DFT results

Mg2Cd2HgTe5 (C2) / DFT-PBEsol / atomic volume: 33.9 A^3/atom
SnSi3CGe3 (Cm, #8), (010) slab, slab thickness = 3.8 Å / DFT-PBE / computed E_g^dir: 0.828 eV
HgZnS2 (R3m), neutral Zn-on-Hg antisite, 28-atom cell / hybrid DFT (HSE06) / computed maximum gap around the Fermi energy: 1.442 eV / computed energy gap between occupied and unoccupied states: 1.442 eV
BiNaTe2 (R3m, #160), (11-20) slab, slab thickness = 5.2 Å / DFT-PBEsol / nearest-neighbor distance averaged over all atoms: 2.878 Å / z_max − z_min of the slab's atomic positions: 3.708 Å / minimum interatomic distance: 2.774 Å
Sn2SSe3 (P-3m1), sheet, 1 layer / PBE+D3(BJ) / cleavage energy E_cl: 0.36 J/m^2
sudovikovite (PtSe2), at a (0001) biaxial strain of +1.6% / PBE+D3(BJ) / lattice constant a: 3.832 Å / c-axis lattice parameter: 4.716 Å [lab value: unstrained PtSe2 (trigonal, C6, P-3m1): a = 3.724, c = 5.062 Å]
IrRu (P-6m2, #187), (11-20) slab, slab thickness = 5.4 Å / DFT-PBEsol / nearest-neighbor distance averaged over all atoms: 2.553 Å / z_max − z_min of the slab's atomic positions: 3.827 Å / minimum interatomic distance: 2.544 Å
SnC (P63mc, #186), N incorporated on the C sublattice (N_C) (site 2 of 2), 6.25% N substitution / DFT-PBEsol / computed maximum gap around the Fermi energy: 0.247 eV / computed energy gap between occupied and unoccupied states: 0.000 eV